Simulation summary

outward migration of atomic nitrogen at the aluminum-terminated (110) surface of Al3Ta, weakest-bound of 3 N adatoms per supercell (4.3 atoms/nm²), from its preferred site 2.15 to 5 Å below the surface to its preferred subsurface site in the top 2.15 Å, others still adsorbed / BEEF-vdW on rescaled rev-vdW-DF2 geometries (remark: not checked against measurements) / overall activation energy (no ZPE) 0.61 eV